DFT results

Crystal  Symmetry  System  Theory  Remark  Result
palladium nickel silicide (PdNiSi2)  No. 99  -  GGA-PBEsol  -  density of states within about 0.2 eV of the Fermi energy 0.284 states/eV per atom; avg. Fermi velocity vF 6.248 10⁵ m/s; modulus of rigidity (Hill average) 42.95 GPa; E_Hill 119.3 GPa; c11 189.1 GPa; c12 186.9 GPa
WTiO4  I-4m2  +1% biaxial strain in the (001) plane  GGA-PBE  -  density of states within about 0.2 eV of the Fermi energy 0.374 states/eV per atom; E(ε) − E(0) 4.436 meV atom⁻¹; mean in-plane normal stress in the tension-positive convention 6.128 GPa
intermetallic Co7Cu  No. 12  uniaxially strained by +1% along [001], zero transverse strain  vdW-DF-C09  -  density of states within about 0.2 eV of the Fermi energy 1.114 states/eV per atom; spin polarization around the Fermi energy -71.79 %; maximum site-projected spin moment 1.602 μ_B
cubic Laves phase ZrMo2  -  -  GGA-PBE  -  density of states within about 0.2 eV of the Fermi energy 0.557 states/eV per atom
intermetallic TiCu  No. 187  10 GPa  GGA-PBE  -  density of states within about 0.2 eV of the Fermi energy 0.943 states/eV per atom; avg. Fermi velocity vF 3.197 10⁵ m/s
intermetallic TaRu3  No. 221  +1.5% [110] uniaxial strain  vdW-DF-C09  -  density of states within about 0.2 eV of the Fermi energy 1.110 states/eV per atom; avg. Fermi velocity vF 4.842 10⁵ m/s
AlNi  R-3m  -  GGA-PBEsol  -  density of states within about 0.2 eV of the Fermi energy 0.391 states/eV per atom; avg. Fermi velocity vF 6.435 10⁵ m/s; polarization-averaged intraband plasma energy 6.392 eV; ħω_p,ab 5.482 eV; c-axis Drude plasma frequency 7.903 eV; mean ρ0 × λ over crystal directions 9.103 10⁻¹⁶ Ω m²
elemental phosphorus (P)  No. 64  (010)-plane biaxial strain: +0.8%  PBE+D4  -  density of states within about 0.2 eV of the Fermi energy 0.039 states/eV per atom; E(ε) − E(0) 1.258 meV atom⁻¹; mean in-plane normal stress in the tension-positive convention 1.341 GPa
rubidium copper aluminum nitride (RbCuAlN2)  No. 115  (001)-plane biaxial strain: -1%  GGA-PBE  -  density of states within about 0.2 eV of the Fermi energy 0.495 states/eV per atom; spin polarization around the Fermi energy 27.16 %; maximum site-projected spin moment 0.290 μ_B; E(ε) − E(0) 1.884 meV atom⁻¹
Cd1 Se1 Sn1 Te1  No. 123  -  DFT-LDA  -  density of states within about 0.2 eV of the Fermi energy 0.226 states/eV per atom; avg. Fermi velocity vF 7.106 10⁵ m/s; modulus of rigidity (Hill average) 27.93 GPa; E_Hill 72.54 GPa; c11 102.7 GPa; c12 55.91 GPa
TaPdGe  P-62m  -  GGA-PBEsol  -  density of states within about 0.2 eV of the Fermi energy 0.818 states/eV per atom
SnGeSi  C2/m  -  GGA-PBE  doubtful  density of states within about 0.2 eV of the Fermi energy 0.025 states/eV per atom
ordered MnSb0.5As0.5  No. 187  -  GGA-PBEsol  -  density of states within about 0.2 eV of the Fermi energy 0.652 states/eV per atom; avg. Fermi velocity vF 3.151 10⁵ m/s; spin polarization around the Fermi energy -23.75 %; maximum site-projected spin moment 2.684 μ_B
hcp iridium  -  -  WC  -  density of states within about 0.2 eV of the Fermi energy 1.230 states/eV per atom
intermetallic InSn  No. 194  -  AM05  -  density of states within about 0.2 eV of the Fermi energy 0.533 states/eV per atom
intermetallic FeCoPdNi  No. 99  -  DFT-LDA  -  density of states within about 0.2 eV of the Fermi energy 1.051 states/eV per atom; spin polarization around the Fermi energy -65.27 %; maximum site-projected spin moment 2.677 μ_B
h-TiAl2  -  uniaxially strained by +2.25% along [001], zero transverse strain  r2SCAN meta-GGA  -  density of states within about 0.2 eV of the Fermi energy 0.401 states/eV per atom
NbC2  P6/mmm  on the lattice of NbB2  r2SCAN meta-GGA  -  density of states within about 0.2 eV of the Fermi energy 0.501 states/eV per atom; avg. Fermi velocity vF 7.769 10⁵ m/s
hcp Mg  P63/mmc  -1.2% biaxial strain in the (11-20) plane  DFT-LDA  -  density of states within about 0.2 eV of the Fermi energy 0.384 states/eV per atom; avg. Fermi velocity vF 10.25 10⁵ m/s
hafnium tungsten molybdenum nitride (HfWMo2N4)  No. 12  +3% (001) biaxial strain, out-of-plane dimension fixed  r2SCAN meta-GGA  -  density of states within about 0.2 eV of the Fermi energy 0.349 states/eV per atom; E(ε) − E(0) 46.40 meV atom⁻¹; mean in-plane normal stress in the tension-positive convention 22.23 GPa
In2VCS  P-6m2  -  BLYP  -  density of states within about 0.2 eV of the Fermi energy 0.575 states/eV per atom; spin polarization around the Fermi energy 66.00 %; modulus of rigidity (Hill average) 20.22 GPa; E_Hill 54.29 GPa; c11 99.04 GPa; c12 52.85 GPa
intermetallic MgSc2V2Cd  No. 65  +2.4% (001) biaxial strain, out-of-plane dimension fixed  WC  -  density of states within about 0.2 eV of the Fermi energy 0.669 states/eV per atom
intermetallic NiCu2Ru  No. 123  -  WC  -  density of states within about 0.2 eV of the Fermi energy 1.382 states/eV per atom; spin polarization around the Fermi energy -42.55 %; maximum site-projected spin moment 0.703 μ_B
Mn2 S2 Se1  -  2D form  GGA-PBE  -  density of states within about 0.2 eV of the Fermi energy 0.468 states/eV per atom; maximum site-projected spin moment 3.768 μ_B